Simulation summary

DFT-LDA predicts that hexagonal ordered MoSe1.5Te0.5 (P-6m2, hexagonal) (P3m1 ordering, 15% unlike pairs) (remark: doubtful: it includes the strain energy of another functional's geometry) has an E − E(P3m1 order, 6% unlike pairs) of 1.225 meV/atom.
rSCAN gives trigonal ordered WSe1.5Te0.5 (P-3m1, trigonal) (remark: doubtful: it includes the strain energy of another functional's geometry) an E − E(P3m1 order, 6% unlike pairs) of 1.156 meV/atom.